First-principles data

Q: What does DD-r2SCAN give for H_i-As_Si in low quartz (SiO2) (total magnetic moment 0 μB for q = 0 and 1 μB for q = -1) (remark: it has rearranged away from the named sites; one charge is never the lowest (negative U); from an extrapolated curve; such values missed their lab check)?
A: The relaxation energy in charge state -1, from the equilibrium geometry of charge state 0 is 2.41 eV.

Q: What does HSE06 give for the Ga_Si defect in β-Si3N4 (total magnetic moment 1 μB for q = 0 and 0 μB for q = -1) (remark: from an extrapolated curve; such values missed their lab check)?
A: The relaxation energy in charge state 0, from the equilibrium geometry of charge state -1 is 0.66 eV and the Huang–Rhys factor for lattice relaxation after the charge-state change -1 → 0, evaluated in charge state 0 is 10.